Calculated properties

B3LYP-D4/C-PCM run on aqueous cleavage of the Ga-O bond of Ga(OH)2(H2O)-OGa(OH)2(H2O) (a cluster model of Ga2O3) by oxalic acid, explicit solvation by 3 further H2O, 1 mol dm⁻³ etchant, mechanism in which the metal first coordinates the new ligand (remark: this method missed its lab check; the metal has fewer neighbors than in many solids, so may react far more easily than its film; the metal may hold too few waters; ωB97M-V's barriers on metals are below measured ones; forms with a further bridge, which can be much lower, were left out) finished: Gibbs free energy at 25 °C of the upper point relative to the lower point (points taken from the ωB97M-V barrier) = 54.3 kJ mol⁻¹